Calculated properties

We ran HSE06 on r2SCAN geometries on Si substituting for C at the Si-core vacancy-type Frank partial dislocation in SiC in P6_3mc, #186 (4H polytype, b = 1/4[0001], u = ⟨11-20⟩, stacking-fault plane (0001), lowest-energy core model found, linear defect density 1 per 12.3 Å) (remark: the same calculation in r2SCAN missed its lab check in Si; the clean core has a lower form, which was corrected for; the core shifts or is rebuilt, so it depends on the defects' spacing) and found that its E_b to the dislocation (q = 0, E_b > 0 attractive) is 4.08 eV.

We ran r2SCAN on hydrogen interstitial defect in amorphous In-Hf-Zn oxide of metal composition In:Hf:Zn = 3:1:2 (S6 (145-atom structural model)) (remark: a learned potential made the glass; not checked against measurements) and found that its all-O-site mean energy relative to the global minimum found, q = +1 is 1.20 eV and its energy scatter (1σ) over all O sites, charge +1 is 0.43 eV.

We ran harmonic transition-state theory on optB88-vdW//rev-vdW-DF2 on the reaction Hacac* → acac* + H* on Al/Ru-terminated RuAl(110) (Hacac: acetylacetone (enol), acac: acetylacetonate) (remark: the same calculation in rev-vdW-DF2 missed its lab check on barriers) and found that its lg(k_fwd/s⁻¹) at 200 °C is 10.5, its lg(k_fwd/s⁻¹) at 300 °C is 11.0, its lg(k_fwd/s⁻¹) at 400 °C is 11.3, its log10 of the reverse reaction rate per site in s⁻¹ at unit coverages and 300 °C is 3.0 and its log10 of the reactive sticking coefficient at 300 °C is 0.0.

We ran r2SCAN on a Ga atom (bonded to 4 O; 3.94 Å from the defect) at an O vacancy holding one H (charge +1; as H on metal; the missing O was bonded to 2 In and 1 Ga; nearest metals In at 1.9 Å, In at 2.1 Å, Ga at 2.8 Å, Zn at 3.3 Å and Ga at 3.4 Å) in amorphous 1:3:2 indium-gallium-zinc oxide (remark: such values missed their lab check; a learned potential made the glass) and found that its nuclear quadrupole coupling constant C_Q of ⁷¹Ga is 16.7 MHz and its asymmetry η_Q of the quadrupole coupling tensor is 0.81.

When gaseous P(OH) (name: hydroxophosphorus) is calculated with binary-encounter-Bethe (BEB) theory on G0W0 levels//ωB97X-D3(BJ) (remark: not checked against measurements), the total electron-impact ionization cross section at 70 eV is 5.64 Å², the total electron-impact ionization cross section at 100 eV is 5.44 Å², the total electron-impact ionization cross section at 200 eV is 4.28 Å², the total electron-impact ionization cross section at 500 eV is 2.50 Å² and the total electron-impact ionization cross section at 1000 eV is 1.51 Å².

We ran DD-r2SCAN on a Mg_Hf center in o-HfO2 in Pca2_1, #29 (total magnetic moment 1 μB for q = +1 and 0 μB for q = 0, metastable configuration at q = 0) (remark: the same atoms are lower as another defect; such values missed their lab check) and found that its free-to-bound emission linewidth at 0 K (electron capture in charge state +1) is 0.58 eV.

We ran r2SCAN with half a core hole on an O atom (neighbours Ga at 1.88 Å (which has 4 O), Zn at 1.93 Å (4 O), Zn at 2.08 Å (4 O), Zn at 2.11 Å (4 O); 2.5 Å from the defect) at an O vacancy (charge +2; the missing O was bonded to 1 In, 1 Ga and 2 Zn; nearest metals Zn at 2.1 Å, In at 2.2 Å, Zn at 2.3 Å, Ga at 2.6 Å and Ga at 3.6 Å) in amorphous InGaZnO4 (cooled at 3 K/ps) (1 eV broadening, energy scale calibrated to ZnO's measured peak) (remark: not checked against measurements; a learned potential made the glass; includes a lasting rearrangement of the glass) and found that its X-ray absorption cross-section σ at O K-edge peak 1 of 3 is 1.10 Mb, its absolute height of the 2nd of 3 peaks in the oxygen K-edge absorption spectrum is 1.11 Mb and its absolute height of the 3rd of 3 oxygen K-edge absorption peaks is 0.75 Mb.

We ran r2SCAN+rVV10 on the band of the umbrella of CH3 bonded to C (2 modes per cell) at the reacting site after the step AlMe2(OiPr) → AlMe(OiPr)* + Me* on clean (0001) surface of ruthenium (simulation cell of 1.0 nm²) (remark: such values missed their lab check in r2SCAN+rVV10; the product may have lower forms) and found that its intensity-weighted band center in the harmonic approximation is 1388 cm-1.

We ran r2SCAN on Rh in Fm-3m (in tension along [221], other stresses relaxed) (remark: past the first instability in r2SCAN) and found that its true axial stress σ_t under 8.8% tensile strain is 23.3 GPa, its true axial stress σ_t under 10% tensile strain is 23.5 GPa, its true axial stress σ_t under 11.2% tensile strain is 22.8 GPa and its true axial stress σ_t under 12.5% tensile strain is 20.5 GPa.

When aqueous Si-N acid hydrolysis of Si(NH2)3-NH2 (SiN cluster model) with H3O⁺ (etchant at 1 mol/L, no additional explicit waters, associative path) is calculated with PBE0-D3(BJ)/SMD//B3LYP-D4 (remark: this method missed its lab check; with so few waters the barrier may be far off; ωB97M-V's Si-N barriers are far below those from measured etch rates), the Δ‡G at 25 °C (greatest increase from the reactants or any preceding local minimum) is 59.3 kJ mol⁻¹ and the log10 of the per-bond transition state theory rate in s⁻¹ at 25 °C in 1 M etchant is 2.4.

We ran r2SCAN+rVV10 on the reaction Ge-Ge + CH3OH → Ge-OCH3 + H-Ge of one molecule with one Ge-Ge bond in non-crystalline GeSe (selected typical bond: 2.47 Å, target Ge coordination: 2 Se and 2 Ge, leaving Ge coordination: 2 Se and 2 Ge, angles to the bond at the leaving atom: 91°, 102°, 151°) (remark: barely checked against measurements; a learned potential made the glass; probably about 0.2 eV too low, to judge by coupled cluster on molecules) and found that its relative TS energy ΔE_TS (w.r.t. the gas-phase reactant and guest-free glass) is 2.01 eV and its barrier height from the molecule's lowest-energy configuration adjacent to the bond is 2.73 eV.

When one N2 molecule in amorphous Y2Si2O7 (at one cell's lowest site, centred 2.34 Å from the nearest atom of the undisturbed glass, closest contact N to O 2.45 Å) is calculated with PBE0-D3(BJ) on r2SCAN+rVV10 geometries (remark: not checked against measurements; a learned potential made the glass), the E_sol (vs. free gas, < 0 if bound) is 0.55 eV.